Simulation summary

PBEsol gives Al2CoIr (space group P4/mmm) (under uniaxial strain of -1% in the [110] direction) a net moment of 0.0 μB/atom. PBEsol gives Ga2AlAs3 (space group Imm2) a mean electron mass of 0.05 m_e. SevenNet-l3i5 (machine-learned potential) gives a two-dimensional (2D) nanosheet of ScBCO a lowest optical phonon at the zone centre (negative if imaginary) of -69.16 cm⁻¹. CHGNet 0.3.0 (machine-learned potential) gives Si3Ge5 (space group P-43m) (+1% biaxial strain parallel to (001), zero out-of-plane strain) an energy relative to the unstrained cell of 1.456 meV/atom and a mean in-plane stress, positive in tension of 1.086 GPa. rev-vdW-DF2 predicts that SbB7N8 (space group Amm2) has a density of 3.176 g/cm³, a mean distance to the nearest neighbour of 1.488 Å, a lattice constant a of 2.582 Å, a lattice constant b of 13.14 Å, a lattice constant c of 9.541 Å and a mean distance from the Sb site to its 3 nearest neighbours of 2.004 Å. PBE predicts that infinite-layer CoCaO2 (space group P4/mmm) (under uniaxial strain of -0.8% in the [100] direction) has a density of states at the Fermi level of 0.765 states/eV per atom, a mean Fermi velocity of 2.802 10⁵ m/s, a spin polarisation near the Fermi level of -75.39 %, a largest spin moment on one atom of 1.786 μB, an energy relative to the unstrained cell of 0.487 meV/atom and a uniaxial stress, positive in tension of -1.474 GPa. GFN1-xTB (tight binding) predicts that TiWS2Se2 (space group P-6m2) has a shear modulus (Hill average) of 20.24 GPa, a Young's modulus (Hill average) of 53.85 GPa, an elastic constant C11 of 132.6 GPa, an elastic constant C12 of 39.62 GPa, an elastic constant C13 of 21.15 GPa and an elastic constant C33 of 72.53 GPa. PBE predicts that AgCu2Ge (space group Pm) (-4.5% uniaxial strain along [010], other dimensions held) has a density of states within about 0.2 eV of the Fermi level of 0.276 states/eV per atom and a uniaxial stress, positive in tension of -8.011 GPa.